Calculated properties

compound; case; method; remark; VBM depth below the mean vacuum level of the two faces [eV]; E_vac − E_CBM averaged over both faces [eV]
free-standing (-111) slab of monoclinic (P21/c) Hf0.5Zr0.5O2 with 8 cation layers; Hf and Zr in alternate planes, with 4 × (O replaced by 2 F) on each face per 44 Å² cell; one-shot HSE06 on r2SCAN+rVV10 orbitals and geometries; "not checked against measurements; the k-mesh can miss a band edge"; 10.34; 4.85